r2SCAN+D3(BJ) gives a neutral Pd vacancy in IrPdCuGa (F-43m) (32-atom cell, from the pure elements) a formation enthalpy of 1.44 eV. r2SCAN predicts that the (010) surface of MnFe2Co8Ni (Cmm2) (5.2 Å film) has a vacuum work function of 4.52 eV. HSE06 predicts that the (100) Ti₈AlSb₂ surface (C2/m) (film 13.3 angstroms in thickness) has a calculated VBM–CBM gap of 0.00 eV. PBEsol predicts that a silver-on-palladium substitution (site 3 of 7) in Fe₃Pd₁₃ (Amm2) (substitution level 1/26) has a N(E) within ~0.4 eV of E_F of 0.944 states/eV per atom, a spin polarisation near the Fermi level of -35.74 % and a maximum spin magnetic moment on a single atom of 3.317 μ_B. WC gives the (110) surface of Ni2CuAl (Pmmm) (4.1 Å film) a N(E) within ~0.2 eV of E_F of 0.631 states/eV per atom. PBEsol+DMFT gives a neutral missing gallium atom (site 1 of 3) in Y₂MnPt₃Ga₄ (P4̄m2) (30 atoms per supercell) a largest long-lived d-shell local moment in the paramagnetic state of 3.246 μ_B and a largest equal-time local magnetic moment of any d shell of 3.465 μ_B. HSE06 predicts that the (112̄0) GaAl₃N₃As surface (P3m1) (film 6.5 angstroms in thickness) has a calculated VBM–CBM gap of 1.58 eV. MACE-MPA-0 (machine-learned potential) gives IrB₂ (Pmmn) (remark: doubtful: it relaxed to a cell whose proportions differ from the given one's by over 8%) a bulk modulus K of 285 GPa. LDA predicts that a sheet of Mo2S3Te (Pmc21) (1 layer) (remark: doubtful) has an EA of 4.71 eV. BEEF-vdW predicts that a gold-on-silver substitution (site 2 of 3) in Ag₂Cu (P3̄m1) (substitution level 1/24) (remark: doubtful: it includes the strain energy of another functional's geometry) has a substitution energy of -0.18 eV. PBEsol gives a neutral Ti vacancy in TiFe2Ir (F-43m) (32-atom cell) a N(E) within ~0.4 eV of E_F of 0.687 states/eV per atom, a spin polarisation near the Fermi level of -9.53 %, a net spin magnetization integrated over the cell of 39.55 μ_B and a maximum spin magnetic moment on a single atom of 2.803 μ_B. HISS predicts that NiRhF₆ (P312) has a maximum spin magnetic moment on a single atom of 1.805 μ_B.